{"formula": "(110) NiAl with 1.1 Br nm⁻² on its terrace", "case": "etch step *NiBr + *Br → NiBr2(g) (the Ni is an adatom, and takes Br from the terrace), surface area of 0.92 nm² per cell", "xc": "r²SCAN+rVV10", "Ni-Br separation at the saddle point (bond formed in the reaction) [Å]": 2.80, "Al-Br separation at the saddle point (bond broken in the reaction) [Å]": 2.62, "Ni-Br distance at the transition state, a bond that the reaction breaks, shorter of two [Å]": 2.77, "Ni-Br distance at the transition state, a bond that the reaction breaks, longer of two [Å]": 4.05, "ν_imag of the transition state (lower bound) [cm⁻¹]": 60}